Computed values

Crystal, Space group, Case, Theory, Remark, Result
AbC CaB stacking of parallel CdCl₂ on SnSe₂, -, "site order bottom to top, uppercase = anion, coherently strained layers", rev-vdW-DF2, not checked against measurements, electrostatic potential step (vacuum above minus below) 44.7 mV
bare hexagonal La₂O₃(0001), -, "ordered monolayer of the phosphonic acid C18H39O3P (R-PO(OH)2 → RPO3H* + H*, R = octadecyl, H* on a surface anion), molecular coverage 2.99 nm⁻², 2 per periodic cell", rev-vdW-DF2, "this kind of calculation missed its lab check; such tilts were far too large; protons moved, so the layer isn't quite the equation's product; includes a rearrangement of the surface", mean tilt of the tails from the surface normal 58.5 degrees
a-InGaO (In:Ga = 3:1), -, "O atom (neighbours In at 2.10 Å (which has 4 O), In at 2.17 Å (4 O), In at 2.18 Å (6 O), In at 2.25 Å (7 O); 2.7 Å from the defect) at an O vacancy (charge 0; the missing O was bonded to 4 In; nearest metals In at 1.7 Å, In at 2.2 Å, In at 2.4 Å, In at 2.8 Å and In at 3.3 Å)", LAK ΔSCF on r2SCAN geometries, not checked against measurements; a learned potential made the glass; it may ionize in a larger cell, core-level O 1s binding-energy shift (relative to its element's mean in the defect-free film) 0.15 eV
reduction half-reaction [WOCl₂(OH)(H₂O)₂] + H⁺ + e⁻ ⇌ [WCl₂(OH)₂(H₂O)₂] in aqueous solution, -, -, PBE0-D3(BJ)/SMD//B3LYP-D4 with no outer waters, the same calculation in ωB97M-V/SMD missed its lab check; the method's mean absolute error on like measurements is 0.38 V, standard reduction potential vs SHE -0.51 V
molybdenum, Im3̄m, "interstitial C paired with Si substituting for Mo, supercell: 108 sites, separation: 2.40 Å, shared host neighbors: none, Mo neighbors of C: 5", PBEsol on rescaled r2SCAN geometries, "not checked against measurements; the interaction reaches far, so further shells and periodic images may matter", binding energy (positive if they attract) -0.732 eV
ferroelectric lithium metaniobate, R3c, substitutional Y on the Nb site, DD-RSH-CAM, this charge state isn't settled, "distance from the Y atom to its nearest neighbour, O (charge 0) 2.14 Å; displacement of the Y atom from the lattice site (charge 0) 0.02 Å"
amorphous Ga-Zn oxide (Ga:Zn = 2:1), -, "Ga atom (neighbours O at 1.81, 1.86 and 1.86 Å; H at 1.69 Å; nearest metal Ga at 3.01 Å; 1.69 Å from the defect) at an O vacancy holding one H (charge +1; as H on metal; the missing O was bonded to 3 Ga; nearest metals Ga at 1.8 Å, Ga at 1.9 Å, Ga at 2.8 Å, Ga at 3.5 Å and Ga at 3.7 Å)", HSE06 on r2SCAN geometries, such values missed their lab check; a learned potential made the glass; includes a lasting rearrangement of the glass, quadrupole coupling C_Q of ⁷¹Ga -14.3 MHz; field-gradient asymmetry η 0.30
a-InZnO (In:Zn = 1:3), -, "O atom (bonded to 1 In and 3 Zn; 2.89 Å from the defect) at an O vacancy holding two H (charge 0; as two H on metals; the missing O was bonded to 4 Zn; nearest metals Zn at 1.7 Å, Zn at 2.0 Å, Zn at 2.5 Å, Zn at 3.1 Å and Zn at 3.4 Å)", LAK on r2SCAN geometries, such values missed their lab check; a learned potential made the glass; includes a lasting rearrangement of the glass, quadrupole coupling C_Q of ¹⁷O 2.82 MHz
alpha-gallium mononitride, -, "missing N atom paired with substitutional O on the N site, charge +1, spin 1/2, about Cs symmetry, nucleus: O with 4 Ga at 1.97 to 2.10 Å, part of the defect, 2.1 Å from the atom with the most spin", HSE06, -, net p spin on the atom (in its PAW sphere) 0.042 electrons
tantalum disilicide, P6₂22, Nb interstitial defect, r2SCAN, not checked against measurements, solution energy (against bulk Nb) 5.35 eV
low-cristobalite SiO₂(101) with 4.9 single silanol groups per square nanometre, -, "reaction O-WF5* + AlMe3 → O-WMeF4* + AlMe2F (ligand swap with a co-reactant; following O-H* + WF6 → O-WF5* + HF; the grafted W is bonded to one O of the surface), 1.63 nm² surface cell", transition-state theory on HSE06-D3(BJ)//r2SCAN+rVV10 with a ωB97M-V cluster correction, not checked against measurements; a higher saddle may lie on the way; a lower path may exist, "log10 of the rate constant of crossing the barrier in s⁻¹ (from the adsorbed state, 400 °C) 3.8"
reaction Zr(CH3O)(MeCp)(CH3)* → Zr(CH3O)(CH3)* + (MeCp)* on Al-terminated D023-ZrAl3(110), -, -, harmonic transition-state theory on r2SCAN+rVV10//rev-vdW-DF2, "the same calculation in rev-vdW-DF2 missed its lab check on barriers; the barrier may be too low, as DFT didn't follow the whole path; a much lower path may exist", "log10 of the forward rate constant in s⁻¹ (200 °C) -3.0; log10 of the forward rate constant in s⁻¹ (300 °C) -0.2; log10 of the forward rate constant in s⁻¹ (400 °C) 1.8; log10 of the backward rate constant in s⁻¹ (300 °C, per site at unit coverages) 5.7"